Computed values

1. lithium nitrate (LiNO3) (R-3c), +0.5% uniaxial strain along [1-100]: SCAN (remark: doubtful) directional harmonic mean hole mass ⟨1/m_h*⟩⁻¹ 3.631 m_e
2. ZnHgV2O7 (C2/m), C2 order with 67% unlike pairs: HSE calculated bandgap energy 3.04 eV